Ta4GeC2 (Cmcm) by DFT (r2SCAN) -> C11 396 GPa, C12 183 GPa, C13 191 GPa, C22 327 GPa, C23 235 GPa, C33 371 GPa
Sc2ZnSn (P4/mmm) by DFT (r2SCAN) -> interband ε2 averaged over 800–2500 nm 22
Ba2GaTeS5 (Cmc21) by r2SCAN+rVV10 -> formation enthalpy -1.33 eV/atom
Mn12Fe17 (I-43m) by DFT (r2SCAN) -> number of electrons in occupied 3d states per Mn atom 5.8, DOS-weighted average of E − EF over occupied Mn 3d states -2.80 eV, number of electrons in occupied 3d states per Fe atom 6.7, DOS-weighted average of E − EF over occupied Fe 3d states -2.77 eV
Na3AlF7 (P-1) by DFT (r2SCAN) -> magnetization 0.090 T
NiCr3(PO4)6 (P1) by r2SCAN+U -> volume scaling exponent of the magnetic moment 2.47, inverse volume compressibility 52.1 GPa
TiNiAl5 (P4/mmm) by DFT (r2SCAN) -> PDOS(EF) of titanium 3d orbitals per eV per atom of Ti 1.15, PDOS(EF) of nickel 3d orbitals per eV per atom of Ni 0.30, PDOS(EF) of aluminum 3p orbitals per eV per atom of Al 0.20
MgCdS2 (Pmn21) by hybrid DFT (HSE06) -> calculated electronic band gap 2.76 eV
C21H25NO6 (P1) by r2SCAN+rVV10 -> hole effective mass at 5° from [01−1] 8.4 m_0, hole effective mass mh* at 20° from [100] 17 m_0, hole effective mass at 15° from [1−1−1] 41 m_0
CeAmZr2O7 (Imma) by r2SCAN+U shifted to the HSE06 gap -> calculated optical absorption onset relative to Eg 0.03 eV, threshold energy for direct absorption of 10 per micrometer 2.61 eV, absorption coefficient at 589 nm from direct transitions 0.00 per μm, limiting efficiency of a 0.5-micrometre-thick solar cell based on the direct absorption spectrum 7.9 %
Y8CSe3S4 (R-3m) by DFT (r2SCAN) -> 450 nm reflectance 22 %, 550 nm reflectance 29 %, 633 nm reflectance 47 %, 650 nm reflectance 50 %
chalcopyrite-type BeSiP2 by DFT (r2SCAN) -> mean Bader charge on beryllium atoms 1.60 e, mean Bader charge on silicon atoms 2.14 e, mean Bader charge on phosphorus atoms -1.87 e
CuAs (P63/mmc) by DFT (r2SCAN) -> shortest Cu–Cu distance 2.48 Å, shortest Cu–As distance 2.54 Å
Ba2Pd4AuGe3 (P-4m2) by DFT (r2SCAN) -> Fermi-level DOS including spin-orbit effects 0.50 per eV per atom
LaNi4Au (P-6m2) by DFT (r2SCAN) -> Fermi-level DOS including spin-orbit effects 0.76 per eV per atom
WMnP (Pnma) by DFT (r2SCAN) -> PDOS(EF) of tungsten 5d orbitals per eV per atom of W 0.54, PDOS(EF) of manganese 3d orbitals per eV per atom of Mn 0.57, PDOS(EF) of phosphorus 3p orbitals per eV per atom of P 0.063
Sr2P2S6·10H2O (P-1) by r2SCAN + spin-orbit coupling -> VB spin splitting 0.00 meV, α (VB spin splitting) 0.00 eV Å, conduction-electron spin splitting 0.00 meV, conduction-band spin-splitting constant α 0.00 eV Å
Sr3PdAs2 (Pnma) by r2SCAN + spin-orbit coupling -> band gap Eg including spin-orbit coupling (r2SCAN) 0.32 eV
LiPaNpO6 (P-31c) by DFT (r2SCAN) -> in-plane electron effective mass m*ab 42 m_0, electron effective mass along the c axis 15 m_0
Sr2Ca2Sb2O (I4/mmm) by r2SCAN+rVV10 -> calculated minimum vertical band gap in the presence of SOC 1.06 eV
La3Cr2AmV2O12 (P2) by r2SCAN+U -> absolute local spin moment on Cr including SOC 2.34 Bohr magnetons, absolute local spin moment on Am including SOC 5.43 Bohr magnetons, absolute local spin moment on V including SOC 1.41 Bohr magnetons
Rb2Ga2O(OH)6 (Aea2) by DFT (r2SCAN) -> size of the Ga NMR quadrupolar coupling CQ 12.7 MHz, frequency of the uppermost Ga NQR line 6.73 MHz
AgFe2Mo3O12 (P-1) by r2SCAN+U -> mean Bader charge on silver atoms 0.77 e, mean Bader charge on iron atoms 1.82 e, mean Bader charge on molybdenum atoms 2.77 e, mean Bader charge on oxygen atoms -1.06 e
Y2RhGa3 (P63/mmc) by DFT (r2SCAN) -> mean Y Bader volume 16.1 Å^3, mean Rh Bader volume 22.6 Å^3, mean Ga Bader volume 19.1 Å^3